DFT results

At the HISS level, an orthorhombic Mg3S2Se(010) slab (Immm, #71) (t_film = 10.6 Å) shows a calculated Eg of 3.65 eV. According to SOGGA, a monoclinic CoCr2Se4(001) slab (C2/m, #12) (t_film = 16.3 Å) has a calculated Eg of 0.00 eV.